Calculated properties

crystal	system	theory	remark	result
reaction MoH2Cp2* → MoHCp2* + H* on Mo(110) precovered with 4.6 H per nm²	1.75 nm² of surface per periodic cell	optB88-vdW//rev-vdW-DF2	the same calculation in rev-vdW-DF2 missed its lab check on clean surfaces' barriers	reaction barrier measured from the adsorbed reactant 0.32 eV; E_TS relative to the gas-phase reactant -3.98 eV
the reaction CFC(O)O* → CC(O)O* + F* on Rh(211)	-	optB88-vdW//rev-vdW-DF2	the same calculation in rev-vdW-DF2 missed its lab check	reaction barrier measured from the adsorbed reactant 0.56 eV
the reaction Ru(chd)(CO)3* → Ru(cyclo[CH2CHCHCHCHCH])(CO)3* + H* on Ru(0001) precovered with 5.0 O per nm²	1.59 nm² cell, chd: 1,3-cyclohexadiene	RPBE//rev-vdW-DF2	the barrier may be too high, as the path starts above the reactants' lowest state	reaction barrier measured from the adsorbed reactant 1.20 eV; E_TS relative to the gas-phase reactant 0.93 eV
reaction IrO(EtCp)* → Ir(EtCp)* + O* on Ir(111)	-	optB88-vdW//rev-vdW-DF2	the same calculation in rev-vdW-DF2 missed its lab check	reaction barrier measured from the adsorbed reactant 0.37 eV